Simulation summary

With r2SCAN+rVV10, we obtain for a shorted capacitor of wurtzite Zn0.67Mg0.33O (0001) between Ir(111) electrodes (8 cation planes thick, ordered alloy with zigzag chains of the rarer cation, fcc Ir strained to fit the film, abrupt single-domain model, at the interface that the polarization points away from) (remark: not checked against measurements) a number of contacts per unit area between film Mg and electrode Ir atoms of 11.0 per nm², a min. contact length (film Mg to electrode Ir) of 3.16 angstrom and a mean contact distance d(Mg_film–Ir_electrode) of 3.16 angstrom.